First-principles data

V6WGe (Pm-3); GGA-PBEsol (remark: without LO-TO splitting); highest phonon wavenumber at q = 0 (without LO–TO splitting): 290 cm-1
Ge3P4 (Fd-3m); HSE06; formation energy from the elements: 0.29 eV/atom